DFT results

Q: What does PBEsol give for a V_As⁰ center (site 2 of 2) in TaNb₅As₂P₄ (space group Cm) (36-atom cell)?
A: The density of states within about 0.4 eV of the Fermi level is 0.370 states/eV per atom.

Task: estimate the r2SCAN result for a (1 0 0)-oriented surface of NbNiAl₂ (space group I4̄m2) (3.8 Å film).
Answer: calculated band gap 0.0 eV

Task: estimate the HSE06 result for the (001) surface of MnPt6Ni5 (space group P2/m) (19.4 Å film) (remark: doubtful: it includes the strain energy of another functional's geometry).
Answer: surface energy 1.4 J/m2

Task: estimate the r2SCAN-L result for PtAl₄Ga (space group P4/mmm).
Answer: density of states within about 0.4 eV of the Fermi level 0.264 states/eV per atom

Task: estimate the r2SCAN result for Y₃Sc₂ (space group R3̄m).
Answer: formation energy 0.1 eV/atom

Q: What does LDA give for a (0 0 1)-oriented surface of CrGe₂ (space group Pnma) (12.3 Å film)?
A: The magnetic moment is 0.3 μB/atom.

Q: What does r2SCAN give for a Pb_In center in NaCl-type indium(III) arsenide (1 in 16)?
A: The density of states within about 0.4 eV of the Fermi level is 0.516 states/eV per atom.

Q: What does PBEsol give for a (001) film of TiIn (about 10 Å thick ({10-10} on the underlying hexagonal axes))?
A: The calculated band gap is 0.0 eV.

Task: estimate the PBEsol result for a V_Ga⁰ center (4-fold site) in Ba₂CuGa₃Al₄ (space group P4̄m2) (30-atom cell, from the pure elements).
Answer: formation energy 1.3 eV

Q: What does r2SCAN+D3(BJ)-ATM give for a V_Ag⁰ center (site 1 of 2) in Mg₅LaAg₄ (space group P4/mmm) (40-atom cell, from the pure elements)?
A: The formation energy is 0.9 eV.

Task: estimate the r2SCAN result for a V_Ti⁰ center in ScTiAl₆ (space group P4/mmm) (64-atom cell).
Answer: density of states within about 0.4 eV of the Fermi level 0.358 states/eV per atom

Q: What does PBEsol give for a (101̄0)-oriented surface of TaMo₇ (space group R3̄m) (6.4 Å film)?
A: The surface energy is 3.5 J/m2.